First-principles data

KNa2PO3S [Cm], -1.5% biaxial strain in the (001) plane by MACE-MPA-0 (machine-learned potential) → energy relative to the unstrained cell 1.289 meV/atom, mean in-plane stress, positive in tension -0.815 GPa
Na2LaBiS4 [P2/m], +1% uniaxial strain along [100] by r²SCAN → energy relative to the unstrained cell 0.378 meV/atom, uniaxial stress, positive in tension 0.485 GPa
γ-gallium selenide [#160], shear strain of +4.5% between the [11-20] and [1-100] directions by r2SCAN+D3(BJ) → energy relative to the unstrained cell 6.037 meV/atom, shear stress 1.751 GPa
3R-silver indium oxide, under biaxial strain of +1.6% in the (11-20) plane, other dimensions fixed by r²SCAN → energy relative to the unstrained cell 7.253 meV/atom, mean in-plane stress, positive in tension 4.977 GPa
AlB2GaSb4 [#25], ε_biax = +2% in the (001) plane by AM05 → energy relative to the unstrained cell 6.734 meV/atom, mean in-plane stress, positive in tension 2.310 GPa
KNa2OPS3 [#8], ε_biax = +1.5% in the (001) plane by r²SCAN → energy relative to the unstrained cell 1.006 meV/atom, mean in-plane stress, positive in tension 0.470 GPa
MgSiTe4Tl2 [#121], -3% uniaxial deformation along [100] by AM05 → energy relative to the unstrained cell 2.263 meV/atom, uniaxial stress, positive in tension -0.788 GPa
GaAlBP3 [P3m1], +1.5% biaxial strain in the (0001) plane by rSCAN → energy relative to the unstrained cell 5.031 meV/atom, mean in-plane stress, positive in tension 3.054 GPa
wurtzite Si0.5Ge0.5 [#186], shear strain of +3.6% between the [11-20] and [0001] directions by r²SCAN → energy relative to the unstrained cell 4.367 meV/atom, shear stress 1.823 GPa
SSeW [#164], under biaxial strain of -2.4% in the (0001) plane, other dimensions fixed by PET-OMat-S+D3(BJ) (machine-learned potential) → energy relative to the unstrained cell 17.99 meV/atom, mean in-plane stress, positive in tension -6.717 GPa
cubic mercury telluride [#216], +1% uniaxial deformation along [111] by PET-OMAD-S+D3(BJ) (machine-learned potential) → energy relative to the unstrained cell 0.488 meV/atom, uniaxial stress, positive in tension 0.467 GPa
CdS [P42/mnm], -2.4% uniaxial strain along [110] by r2SCAN+D4 → energy relative to the unstrained cell 1.850 meV/atom, uniaxial stress, positive in tension -0.915 GPa